## gas-phase reaction In(OtBu)3 + H2S → In(OtBu)2(SH) + tBuOH
transition-state theory on r²SCAN-D4//PBE0-D3(BJ) results
remark: not checked against measurements; the saddle lies below the separated products; the reactants first form a complex; the barrier from the reactants' complex may be much higher
log10 of the rate per molecule in s⁻¹ under 100 Pa of the co-reactant (400 °C): 6.2

## amorphous Al₂O₃ surface with an OH density of 7.2 nm⁻², reaction O-H* + GaMe3 → O-GaMe2* + CH4 (GaMe3 = trimethylgallium) at a full inhibitor layer of (dimethylamino)trimethylsilane (bound by SiMe3(NMe2) + H* → SiC3H9* + C2H7N; 2.7 per nm²), 1.11 nm² cell, gas at 10 Pa
transition-state theory on r²SCAN+rVV10 results
remark: not checked against measurements; one patch of a glass that a learned potential made; the slab has a lower form; with estimated vibrations
Arrhenius activation energy of the reaction from the adsorbed state (250 °C): 0.82 eV
log10 of the prefactor of the reaction from the adsorbed state in s⁻¹ (250 °C): 10.0
log10 of the rate constant of the reaction from the adsorbed state in s⁻¹ (250 °C): 2.1
log10 of the reverse rate constant in s⁻¹ (250 °C): -6.2
Arrhenius activation energy of desorption of the gaseous product (250 °C): 0.06 eV
log10 of the prefactor of desorption of the gaseous product in s⁻¹ (250 °C): 12.5

## In-Ga-O in the amorphous phase (In:Ga at. ratio 1:2), In atom (bonded to 6 O; 2.55 Å from the defect) at interstitial H (charge +1; as a hydroxyl; nearest metals Ga at 2.3 Å, In at 2.5 Å, Ga at 2.7 Å, Ga at 2.8 Å and In at 3.1 Å)
r²SCAN results
remark: not checked against measurements; a learned potential made the glass; without the cell's charged background, about 0.2 eV higher per unit of positive charge; with the core hole its sign may differ
initial-state In 1s binding-energy shift (relative to its element's mean in the defect-free film): 0.02 eV
initial-state In 1s binding-energy shift (relative to the same atom without the defect): 0.23 eV

## gaseous La(NH2)3, name: triamidolanthanum
binary-encounter-Bethe (BEB) theory on Hartree-Fock orbitals with an ωB97M-V threshold results
remark: not checked against measurements; Hartree-Fock's electronic state may differ from DFT's
electron-impact ionization rate coefficient (Maxwellian electrons, kT = 2 eV): 6.6e-16 m³/s
electron-impact ionization rate coefficient (Maxwellian electrons, kT = 3 eV): 4.3e-15 m³/s
electron-impact ionization rate coefficient (Maxwellian electrons, kT = 5 eV): 2.3e-14 m³/s
electron-impact ionization rate coefficient (Maxwellian electrons, kT = 10 eV): 1e-13 m³/s

## amorphous 5:1:6 indium-gallium-zinc oxide, O atom (bonded to 2 In, 1 Ga and 1 Zn at 1.93 to 2.20 Å), defect-free, quenched sample 1
LAK on r²SCAN geometries results
remark: such values missed their lab check; a learned potential made the glass
quadrupole coupling C_Q of ¹⁷O: 1.70 MHz

## cubic CoSi (#198), unsupported Ø 0.42 nm nanowire with [111] axial orientation, made, 10 atoms per repeat, as Co5Si5, 300 K, current along the wire
r²SCAN results
remark: not checked against measurements; partly reconstructed from the ideal cut; a lower magnetic state may have been missed; magnetic here, unlike the bulk, perhaps spuriously
ballistic conductance (Fermi level shifted by -0.2 eV): 1.28 G₀
ballistic conductance (Fermi level shifted by -0.1 eV): 1.03 G₀
ballistic conductance (Fermi level shifted by +0.1 eV): 0.518 G₀
ballistic conductance (Fermi level shifted by +0.2 eV): 0.750 G₀

## AlB2-type B₂Hf (#191)
rev-vdW-DF2 results
remark: not checked against measurements
harmonic free energy of formation at 200 °C: -1.017 eV/atom
harmonic free energy of formation at 300 °C: -1.013 eV/atom
harmonic free energy of formation at 400 °C: -1.010 eV/atom

## gaseous NbH3⁺, doublet, cation of: niobium trihydride
ωB97X-D3(BJ) results
harmonic wavenumber (mode 1 of 6 in ascending order): 442 cm-1
harmonic wavenumber (mode 2 of 6 in ascending order): 496 cm-1
harmonic wavenumber (mode 3 of 6 in ascending order): 682 cm-1
harmonic wavenumber (mode 4 of 6 in ascending order): 1941 cm-1
harmonic wavenumber (mode 5 of 6 in ascending order): 1972 cm-1
harmonic wavenumber (mode 6 of 6 in ascending order): 2015 cm-1

## alpha-quartz GeO₂ (#152), V_O center, in its lowest form at each charge
HSE06 results
remark: not checked against measurements
lowest principal value of the elastic dipole (positive if it expands the crystal) (charge +2, Fermi level at the valence band top): -12.1 eV
middle principal value of the elastic dipole (positive if it expands the crystal) (charge +2, Fermi level at the valence band top): -0.4 eV
highest principal value of the elastic dipole (positive if it expands the crystal) (charge +2, Fermi level at the valence band top): 1.9 eV

## Ge(100)(2×1) with two Br atoms per dimer (one on each Ge), etch step (*Ge)2GeBr2 + HF(g) → (*Ge)GeBr2F + *GeH (HF breaking the Ge-Ge back bond; once the site has reacted with 1 Br2), 1.28 nm² cell
r²SCAN+rVV10 results
remark: this method missed its lab check on barriers; a barrierless path may exist; a higher saddle may lie on the way; a ligand bridges two atoms, which the equation doesn't show; includes the strain of a crowded layer; other bonds change too; the saddle covers only a later part of the step; the saddle covers only part of the step
reverse barrier: 0.44 eV

## aqueous cleavage of the Si-O bond of SiH(SiH3)2-OH (a cluster model of silicon) by F⁻, 3 further explicit waters, etchant at 1 mol/L, associative path
ωB97M-V/SMD//B3LYP-D4 results
remark: this method missed its lab check
Gibbs energy barrier at 25 °C (largest rise from the reactants or any minimum reached first): 83.5 kJ/mol
log10 of the Eyring rate per bond in s⁻¹ (25 °C, 1 mol/L of etchant): -1.8
log10 of the second-order Eyring rate constant per bond in L mol⁻¹ s⁻¹ (25 °C, dilute limit): -1.8

## amorphous Si₃N₄ surface with 4.3 NH₂ nm⁻² and 4.3 NH nm⁻², reaction N-H* + MoO2(acac)2 → N-MoO2(acac)* + Hacac (MoO2(acac)2 = bis(acetylacetonato)dioxomolybdenum) at a full inhibitor layer of acetylacetone (enol) (bound by Hacac + NH2* → C5H7O2* + NH3; 3.4 per nm²), 1.16 nm² cell, gas at 10 Pa
transition-state theory on HSE06-D3(BJ)//r²SCAN+rVV10 results
remark: not checked against measurements; crowded by its periodic images; from a constrained structure, not a true saddle; its edge-sharing tetrahedra may be unusually reactive; one patch of a glass that a learned potential made; the slab has a lower form; with estimated vibrations
Arrhenius activation energy of the reaction from the adsorbed state (250 °C): 4.88 eV
log10 of the rate constant of the reaction from the adsorbed state in s⁻¹ (250 °C): -35.4